First-principles data

r2SCAN predicts that a neutral Pd vacancy (site 3 of 4) in V2Pd9Bi (space group P4/mmm) (24-atom cell) has a N(E) within ~0.4 eV of EF of 0.771 states/eV per atom, a spin polarization near EF of 48.85 %, a net spin magnetization integrated over the cell of 6.364 Bohr magnetons and a maximum local spin moment of 1.828 Bohr magnetons.
N12 gives an Ag atom occupying a Ni lattice site (12-fold site) in Ni₇Ca₃B₂ (space group C2/m) (1 in 21) a N(E) within ~0.4 eV of EF of 0.396 states/eV per atom.
optB88-vdW gives NbMo₂TiTe₄Se₄ (space group Pm) a N(E) within ~0.4 eV of EF of 0.654 states/eV per atom.
rVV10 predicts that a Co atom occupying an In lattice site (site 1 of 2) in In₃Te₄ (space group R3̄m) (1 in 12) has a N(E) within ~0.4 eV of EF of 0.394 states/eV per atom.
HSE06 gives a Cd atom occupying a Ga lattice site in niobium gallium carbide (space group R3̄m) (1 in 7) a N(E) within ~0.4 eV of EF of 0.345 states/eV per atom.
HSE06 gives a Ru atom occupying a Mn lattice site in C38-type manganese aluminum germanide (1 in 8) a N(E) within ~0.4 eV of EF of 0.292 states/eV per atom, a spin polarization near EF of -20.78 %, a net spin magnetization integrated over the cell of 22.93 Bohr magnetons and a maximum local spin moment of 3.574 Bohr magnetons.
r2SCAN+SOC predicts that the neutral C interstitial in Ta₂HfK₃O₉ (space group P3̄m1) (45-atom cell) (remark: doubtful: the average over energy may be far from the value at the Fermi level itself, and can even change the other way) has a N(E) within ~0.4 eV of EF of 0.061 states/eV per atom.
PBEsol predicts that a Nb atom occupying a Ti lattice site (3-fold site) in W₂Ti₂C₃ (space group R3m) (1 in 8) has a N(E) within ~0.4 eV of EF of 0.419 states/eV per atom.
LDA predicts that Zn₄Ir₈TiZrHf₂ (space group Imm2) has a N(E) within ~0.4 eV of EF of 0.374 states/eV per atom.
BEEF-vdW predicts that Cu₄Ca₂SiAs₃ (space group P4̄m2) has a N(E) within ~0.4 eV of EF of 0.292 states/eV per atom.
rVV10 predicts that a Bi atom occupying a Pt lattice site in 1T-platinum diselenide (1 in 9) (remark: doubtful: it relaxed to a cell whose proportions differ from the given one's by over 8%) has a N(E) within ~0.4 eV of EF of 0.324 states/eV per atom.
r2SCAN gives the neutral Te vacancy in Zr₇Te (space group Fm3̄m) (32-atom cell) a N(E) within ~0.4 eV of EF of 1.229 states/eV per atom.
r2SCAN gives the neutral B vacancy (next to 3 Fe and 6 Ni) in NiFeB (space group Pmma) (36-atom cell) a N(E) within ~0.4 eV of EF of 0.659 states/eV per atom, a spin polarization near EF of -56.93 %, a net spin magnetization integrated over the cell of 35.77 Bohr magnetons and a maximum local spin moment of 2.822 Bohr magnetons.
mBEEF predicts that a Co atom occupying a Ni lattice site in NiCuP (space group F4̄3m) (1 in 8) has a N(E) within ~0.4 eV of EF of 0.587 states/eV per atom.
r2SCAN gives a Sb atom occupying a Si lattice site in Pd₂NpSi₂ (space group I4/mmm) (1 in 10) (remark: not the ground state) a N(E) within ~0.4 eV of EF of 0.773 states/eV per atom, a spin polarization near EF of 29.07 %, a net spin magnetization integrated over the cell of 19.53 Bohr magnetons and a maximum local spin moment of 3.761 Bohr magnetons.
SCAN gives the neutral Pt vacancy (site 3 of 4) in Pt₉Ti₂Ge (space group P4/mmm) (24-atom cell) (remark: doubtful: the average over energy may be far from the value at the Fermi level itself, and can even change the other way) a N(E) within ~0.4 eV of EF of 0.450 states/eV per atom.
HSE06 gives Al₃InPd₄La₂ (space group C222) a N(E) within ~0.4 eV of EF of 0.548 states/eV per atom.
r2SCAN+SOC gives a neutral Sb-on-P antisite in Pt₂La₂SbP (space group P3m1) (24-atom cell) a N(E) within ~0.4 eV of EF of 0.344 states/eV per atom.
r2SCAN gives a Si atom occupying an As lattice site (site 2 of 4) in Mn₄As₆S₃ (space group R3m) (1 in 12) a N(E) within ~0.4 eV of EF of 0.454 states/eV per atom.
rMS-RPBEl predicts that a Si atom occupying a Sn lattice site in L12 SnPt₃ (space group Pm3̄m) (12.5% Si) has a N(E) within ~0.4 eV of EF of 0.357 states/eV per atom.
PBEsol gives the neutral Al vacancy (site 1 of 7) in Al₇Ni₄Co₃ (space group Pm) (28-atom cell) a N(E) within ~0.4 eV of EF of 0.543 states/eV per atom.
HSE12s predicts that Nb₅Te₄ (space group I4/m) has a N(E) within ~0.4 eV of EF of 0.459 states/eV per atom.
PBEsol predicts that AuAg6In2 (space group C2/m) has a N(E) within ~0.4 eV of EF of 0.268 states/eV per atom.
PBEsol gives Ta₃HfGe₂ (space group Fmm2) a N(E) within ~0.4 eV of EF of 0.568 states/eV per atom.
HISS gives P substituting for S in AgSO4 (space group P-1) (1 in 6) a N(E) within ~0.4 eV of EF of 0.245 states/eV per atom.
LDA gives a Cd atom occupying a Ti lattice site in Ti₄O₅ (space group I4/m) (25% Cd) a N(E) within ~0.4 eV of EF of 0.449 states/eV per atom.
HISS predicts that a Sn atom occupying an In lattice site (14-fold site) in In₄La₂CaSr (space group R3̄m) (1 in 16) has a N(E) within ~0.4 eV of EF of 0.503 states/eV per atom.
HSE06 gives Mo₆W₅Ta (space group Immm) a N(E) within ~0.4 eV of EF of 0.366 states/eV per atom.
r2SCAN gives the neutral Ge vacancy in GaAu₂CaGe (space group P4/nmm) (30-atom cell) a N(E) within ~0.4 eV of EF of 0.402 states/eV per atom.
r2SCAN+SOC predicts that a Nb atom occupying a Sc lattice site (site 2 of 3) in RhRu₄Sc₅ (space group P4/mmm) (1 in 20) has a N(E) within ~0.4 eV of EF of 0.660 states/eV per atom.
MS-B86bl predicts that a Sn atom occupying a Si lattice site in Ni₂ZrSi₂ (space group I4/mmm) (1 in 10) has a N(E) within ~0.4 eV of EF of 0.584 states/eV per atom.
HSE06 gives an Al atom occupying a Ga lattice site (next to 6 Ga, 3 Nb and 3 V) in Ga₂VNb₃C₂ (space group P3m1) (1 in 8) a N(E) within ~0.4 eV of EF of 0.344 states/eV per atom.